Simulation summary

Compound, Symmetry, Case, Theory, Remark, Result
copper (Cu), No. 225, "substrate-free layer, 1.07 nm thick, parallel to the (100) plane, 6 atomic layers, 300 K, current along [011]", PBEsol on rescaled r2SCAN geometries, not checked against measurements, ballistic conductance per unit width 15.8 G₀/nm; ballistic conductance normalised to cross-sectional area 1.14 ×10¹⁵ S/m²; ratio of ballistic conductance per cross-sectional area to that of the bulk 0.966; conductivity relative to bulk at the same constant relaxation time 0.858
MoP, P-6m2, "free-standing 0.49 nm thick (11-20) film, 3 atomic layers, 300 K, current along [0001]", RPBE on rescaled r2SCAN geometries, not checked against measurements, ballistic conductance per unit width for a Fermi level shift of -0.2 eV 2.11 G₀/nm; ballistic conductance per unit width for a Fermi level shift of -0.1 eV 1.49 G₀/nm; ballistic conductance per unit width for a Fermi level shift of +0.1 eV 2.40 G₀/nm; ballistic conductance per unit width for a Fermi level shift of +0.2 eV 2.59 G₀/nm
iridium (Ir), No. 225, "substrate-free layer, 1.16 nm thick, parallel to the (100) plane, 6 atomic layers, with 6.7 F atoms/nm² adsorbed in an ordered layer on the top face, 300 K, current along [001]", RPBE on rescaled r2SCAN geometries, not checked against measurements, ballistic conductance per unit width for a Fermi level shift of -0.2 eV 21.2 G₀/nm; ballistic conductance per unit width for a Fermi level shift of -0.1 eV 20.0 G₀/nm; ballistic conductance per unit width for a Fermi level shift of +0.1 eV 19.1 G₀/nm; ballistic conductance per unit width for a Fermi level shift of +0.2 eV 18.2 G₀/nm
scandium trialuminide (Al₃Sc), No. 221, "substrate-free layer, 0.72 nm thick, parallel to the (110) plane, 5 atomic layers, both faces Al-terminated, with 4.2 Cl atoms/nm² adsorbed in an ordered layer on the top face, 300 K, current along [001]", RPBE on rescaled r2SCAN geometries, not checked against measurements, ballistic conductance per unit width 5.99 G₀/nm; ballistic conductance normalised to cross-sectional area 0.635 ×10¹⁵ S/m²; ratio of ballistic conductance per cross-sectional area to that of the bulk 1.11; conductivity relative to bulk at the same constant relaxation time 0.814; fraction of the adsorbate-free film's ballistic conductance along the same lattice direction 0.819
rhodium silicide (RhSi), No. 62, "substrate-free layer, 0.32 nm thick, parallel to the (001) plane, 4 atomic layers, both faces Si-terminated and cut 0.93 Å above the next Rh layer, 300 K, current along [010]", PBEsol on rescaled r2SCAN geometries, not checked against measurements; the relaxation wasn't fully converged; functionals differ widely on its moments, ballistic conductance per unit width for a Fermi level shift of -0.2 eV 3.54 G₀/nm; ballistic conductance per unit width for a Fermi level shift of -0.1 eV 5.06 G₀/nm; ballistic conductance per unit width for a Fermi level shift of +0.1 eV 4.87 G₀/nm; ballistic conductance per unit width for a Fermi level shift of +0.2 eV 4.02 G₀/nm
gold (Au), No. 225, "substrate-free layer, 0.24 nm thick, parallel to the (111) plane, 1 atomic layer, 300 K, current along [10-1]", PBEsol on rescaled r2SCAN geometries, not checked against measurements, ballistic conductance per unit width 3.18 G₀/nm; ballistic conductance normalised to cross-sectional area 1.05 ×10¹⁵ S/m²; ratio of ballistic conductance per cross-sectional area to that of the bulk 1.14; conductivity relative to bulk at the same constant relaxation time 1.32
copper dialuminide (CuAl₂), No. 140, "substrate-free layer, 3.11 nm thick, parallel to the (110) plane, 29 atomic layers, both faces Al-terminated and cut 1.35 Å above the next Al layer, 300 K, current along [1-1-1]", r²SCAN, not checked against measurements, ballistic conductance per unit width 31.6 G₀/nm; ballistic conductance normalised to cross-sectional area 0.788 ×10¹⁵ S/m²; ratio of ballistic conductance per cross-sectional area to that of the bulk 0.825; conductivity relative to bulk at the same constant relaxation time 0.656
NiAl, Pm-3m, "free-standing 0.72 nm thick (100) film, 5 atomic layers, both faces Al-terminated, with 6.1 Cl atoms/nm² adsorbed in an ordered layer on the top face, 300 K, current along [010]", RPBE on rescaled r2SCAN geometries, not checked against measurements, ballistic conductance per unit width for a Fermi level shift of -0.2 eV 8.92 G₀/nm; ballistic conductance per unit width for a Fermi level shift of -0.1 eV 8.50 G₀/nm; ballistic conductance per unit width for a Fermi level shift of +0.1 eV 8.03 G₀/nm; ballistic conductance per unit width for a Fermi level shift of +0.2 eV 8.65 G₀/nm
tungsten carbide (WC), No. 187, "substrate-free layer, 0.76 nm thick, parallel to the (101̄0) plane, 6 atomic layers, unlike faces with the top one C-terminated, 300 K, current along [0001]", PBEsol + non-self-consistent spin-orbit coupling on rescaled r2SCAN geometries, not checked against measurements; a lower magnetic state may have been missed; functionals differ widely on its moments, ballistic conductance per unit width for a Fermi level shift of -0.2 eV 8.57 G₀/nm; ballistic conductance per unit width for a Fermi level shift of -0.1 eV 9.39 G₀/nm; ballistic conductance per unit width for a Fermi level shift of +0.1 eV 8.87 G₀/nm; ballistic conductance per unit width for a Fermi level shift of +0.2 eV 8.66 G₀/nm
Os, P63/mmc, "free-standing 2.38 nm thick (0001) film, 11 atomic layers, 300 K, current along [11-20]", RPBE on rescaled r2SCAN geometries, not checked against measurements, ballistic conductance per unit width 38.7 G₀/nm; ballistic conductance normalised to cross-sectional area 1.25 ×10¹⁵ S/m²; ratio of ballistic conductance per cross-sectional area to that of the bulk 1.07; conductivity relative to bulk at the same constant relaxation time 0.977
cobalt aluminide (CoAl), No. 221, "substrate-free layer, 0.4 nm thick, parallel to the (110) plane, 2 atomic layers, 300 K, current along [001]", PBEsol, not checked against measurements; functionals differ widely on its moments, ballistic conductance per unit width for a Fermi level shift of -0.2 eV 8.36 G₀/nm; ballistic conductance per unit width for a Fermi level shift of -0.1 eV 8.24 G₀/nm; ballistic conductance per unit width for a Fermi level shift of +0.1 eV 8.06 G₀/nm; ballistic conductance per unit width for a Fermi level shift of +0.2 eV 7.52 G₀/nm
TiAl, P4/mmm, "free-standing 1.02 nm thick (001) film, indices of the four-atom cell, 5 atomic layers, both faces Al-terminated, 300 K, current along [100]", r²SCAN, not checked against measurements, ballistic conductance per unit width for a Fermi level shift of -0.2 eV 10.6 G₀/nm; ballistic conductance per unit width for a Fermi level shift of -0.1 eV 10.7 G₀/nm; ballistic conductance per unit width for a Fermi level shift of +0.1 eV 6.36 G₀/nm; ballistic conductance per unit width for a Fermi level shift of +0.2 eV 4.82 G₀/nm
molybdenum (Mo), No. 229, "substrate-free layer, 0.73 nm thick, parallel to the (111) plane, 8 atomic layers, with 5.8 H atoms/nm² adsorbed in an ordered layer on the top face, 300 K, current along [10-1]", RPBE on rescaled r2SCAN geometries, not checked against measurements, ballistic conductance per unit width 4.85 G₀/nm; ballistic conductance normalised to cross-sectional area 0.512 ×10¹⁵ S/m²; ratio of ballistic conductance per cross-sectional area to that of the bulk 0.439; conductivity relative to bulk at the same constant relaxation time 0.127; fraction of the adsorbate-free film's ballistic conductance along the same lattice direction 0.680
ruthenium aluminide (RuAl), No. 221, "substrate-free layer, 1.05 nm thick, parallel to the (110) plane, 5 atomic layers, with 7.9 H atoms/nm² adsorbed in an ordered layer on the top face, 300 K, current along [001]", r²SCAN, "not checked against measurements; magnetic here, unlike the bulk, perhaps spuriously; functionals differ widely on its moments", ballistic conductance per unit width 13.5 G₀/nm; ballistic conductance normalised to cross-sectional area 0.992 ×10¹⁵ S/m²; ratio of ballistic conductance per cross-sectional area to that of the bulk 0.783; conductivity relative to bulk at the same constant relaxation time 0.600; majority-spin ballistic conductance fraction G_maj/(G_maj + G_min) 49 %; fraction of the adsorbate-free film's ballistic conductance along the same lattice direction 0.882
rhodium aluminide (RhAl), No. 221, "substrate-free layer, 0.45 nm thick, parallel to the (100) plane, 3 atomic layers, both faces Al-terminated, 300 K, current along [010]", r²SCAN, "not checked against measurements; the relaxation wasn't fully converged; magnetic here, unlike the bulk, perhaps spuriously; functionals differ widely on its moments", ballistic conductance per unit width 5.56 G₀/nm; ballistic conductance normalised to cross-sectional area 0.964 ×10¹⁵ S/m²; ratio of ballistic conductance per cross-sectional area to that of the bulk 2.06; conductivity relative to bulk at the same constant relaxation time 1.91; majority-spin ballistic conductance fraction G_maj/(G_maj + G_min) 71 %
cobalt (Co), No. 194, "substrate-free layer, 0.43 nm thick, parallel to the (101̄0) plane, 4 atomic layers, both faces Co-terminated and cut 0.71 Å above the next layer, 300 K, current along [0001]", r2SCAN on rescaled PBEsol geometries, not checked against measurements, ballistic conductance per unit width 5.69 G₀/nm; ballistic conductance normalised to cross-sectional area 1.03 ×10¹⁵ S/m²; ratio of ballistic conductance per cross-sectional area to that of the bulk 0.752; conductivity relative to bulk at the same constant relaxation time 0.815; majority-spin ballistic conductance fraction G_maj/(G_maj + G_min) 45 %